Calculated properties

With r2SCAN, we obtain for the (101) AuCa₄Pt surface [P4/mmm] (4.0 Å film) a work function of 2.57 eV.